First-principles data

rev-vdW-DF2 on r2SCAN+rVV10 geometries run on amorphous ZrSiO₄ network, one H2O molecule, at one cell's bottleneck, in a ring of 1 Zr, 6 Si and 7 O atoms, centred 1.88 Å from the nearest atom of the undisturbed glass, closest contact H to O 1.92 Å (remark: not checked against measurements; a learned potential made the glass; for the intact gas, which may also react with the glass; a lower path may be missing) finished: percolation barrier for permeation through the glass, measured from the free gas = 0.58 eV, migration barrier from the lowest-energy site to the highest saddle point on the most favorable path through the glass = 1.62 eV
r2SCAN+rVV10 run on amorphous La₂Si₂O₇ network, one triplet O2 molecule, at one cell's bottleneck, in a ring of 3 La, 2 Si and 5 O atoms, centred 1.63 Å from the nearest atom of the undisturbed glass, closest contact O to O 2.34 Å (remark: not checked against measurements; a learned potential made the glass; bonds of the glass change; the search can miss sites where the gas takes an electron or reacts; one of the path's saddles is unconfirmed, so the barrier may be too low; a lower path may be missing) finished: percolation barrier for permeation through the glass, measured from the free gas = 2.01 eV, migration barrier from the lowest-energy site to the highest saddle point on the most favorable path through the glass = 1.73 eV, change in the permeation barrier due to zero-point motion = 0.05 eV
r2SCAN+rVV10 run on amorphous ZnSnO₃ network, one Ne atom, at the limiting aperture of a single model cell, centered 1.04 Å from the closest atom of the undeformed glass, with a nearest contact of 2.11 Å from diffusant Ne to network Zn (remark: not checked against measurements; a learned potential made the glass; bonds of the glass change; the gas only turns or shifts at the saddle) finished: percolation barrier for permeation through the glass, measured from the free gas = 1.98 eV, migration barrier from the lowest-energy site to the highest saddle point on the most favorable path through the glass = 1.52 eV, change in the permeation barrier due to zero-point motion = 0.03 eV
PBE0-D3(BJ) on r2SCAN+rVV10 geometries run on amorphous GeS₂ network, one NH3 molecule, at one cell's bottleneck, in a ring of 11 Ge and 11 S atoms, centred 2.4 Å from the nearest atom of the undisturbed glass, closest contact H to S 2.24 Å (remark: not checked against measurements; a learned potential made the glass; the barrier is only a lower bound for its path; a lower path may be missing) finished: percolation barrier for permeation through the glass, measured from the free gas = 0.42 eV, migration barrier from the lowest-energy site to the highest saddle point on the most favorable path through the glass = 2.46 eV